Calculated properties

Formula, Space group, Functional, Result
Al1 Cl4 F1 K2, P4/mmm, r²SCAN+rVV10 shifted to the HSE06 gap, static refractive index n(0) 1.59; clamped-ion dielectric permittivity ε(∞) 2.54; n(589 nm) 1.61; static electronic birefringence 0.053; Δn(589 nm) 0.056; constringence 59
Ca1 Mg14 O16 Ti1, Pmmm, r²SCAN+U, magnetic moment 0.00 Bohr magnetons per atom
As2 Mn1 Na1 O7, C2, r²SCAN+U shifted to the HSE06 gap, static refractive index n(0) 1.86; clamped-ion dielectric permittivity ε(∞) 3.45; n(589 nm) 1.92; static electronic birefringence 0.027; Δn(589 nm) 0.042; direct absorption edge (α = 1 μm⁻¹) 2.94 eV
Cu1 La1 Pd1 Sb2, P4/nmm, r2SCAN meta-GGA, n(La 5d) per atom summed over filled states 2.1; barycentre of the filled part of the La 5d band referenced to the Fermi energy -2.63 eV; n(La 4f) per atom summed over filled states 0.2; barycentre of the filled part of the La 4f band referenced to the Fermi energy -1.65 eV; n(Pd 4d) per atom summed over filled states 9.4; barycentre of the filled part of the Pd 4d band referenced to the Fermi energy -3.18 eV
Cu2 Hf1 Se1 Te2, C2/m, r2SCAN meta-GGA, electron mass parallel to the b-axis 0.22 m_e; me* at 27° from the ab-plane normal 0.84 m_e; electron mass 9° off the [10−1] direction 2.1 m_e
Al2 Hf2 Pd1, P4/mbm, r2SCAN meta-GGA, optical absorption per unit volume of a small spherical particle in water between 400 and 700 nm 13 μm²/μm³; optical absorption per unit volume of a small spherical particle in water between 700 and 1350 nm 4.5 μm²/μm³
Cs1 Li1 Mg1 S2, C2/m, r²SCAN + spin-orbit coupling, spin splitting of the valence band 0.00 meV; valence-band spin-splitting strength αv 0.00 eV Å; spin splitting ΔCB 0.00 meV; coefficient α of the linear-in-k spin splitting in the conduction band 0.00 eV Å
BaMgVF6, P-31c, r²SCAN+U, m*_DOS (electrons) 0.35 m_e; effective density of states in the conduction band at 300 K 5.1e+18 cm⁻³; energy difference from the first conduction band to the next with the same spin 0.95 eV; exchange splitting between the conduction band minima of the two spin channels 0.20 eV; mh* (DOS) 31 m_e; effective valence band density of states (300 K) 4.2e+21 cm⁻³
InGa12Al6, R-3m, r2SCAN meta-GGA, mean Bader charge on indium atoms 0.15 e; mean Bader charge on gallium atoms -0.45 e; mean Bader charge on aluminum atoms 0.88 e
Co5 Fe2, C2/m, r2SCAN meta-GGA, Bader volume averaged over Fe sites 10.7 Å³; Bader volume averaged over Co sites 11.4 Å³
ordered Ba0.5Sr1.5NpN3, C2/m, r²SCAN shifted to the HSE06 gap, static refractive index n(0) 2.57; clamped-ion dielectric permittivity ε(∞) 6.60; n(589 nm) 2.87; static electronic birefringence 0.418; Δn(589 nm) 0.425; direct absorption edge (α = 1 μm⁻¹) 1.62 eV
C4H12F10N2Th2, P21/c, r²SCAN+rVV10, C44 35.2 GPa; C55 34.4 GPa; C66 22.6 GPa; C15 11.6 GPa; C25 4.2 GPa; C35 -22.0 GPa